Calculated properties

Calculations on the reaction Te-O + NH3 → Te-NH2 + H-O of one molecule with one Te-O bond in amorphous TeO2 (at one 1.84 Å bond picked for a low transition state, with the attacked Te bonded to 4 O, and the leaving O to 1 Te, before the molecule comes) with r²SCAN+rVV10 (remark: a learned potential made the glass) yield a Bader charge on the attacked Te atom of 2.33 e and an AIM charge on the departing oxygen atom of -1.15 e.